Compound & Symmetry & Case & Method & Remark & Result \\
\hline
PbCl2-type barium chloride & - & - & r2SCAN+rVV10 & without LO-TO splitting & top zone-centre optical mode 211 1/cm \\
Li2Sr2MoN4 & P-1 & gap: HSE06, wavelength: 589, thickness: 500 & PBEsol with independent particles and HSE06's gap, at 589 nm & - & sub-direct-gap refractive index n(589 nm) 2.36; birefringence at 589 nm (if below the direct band gap) 0.095 \\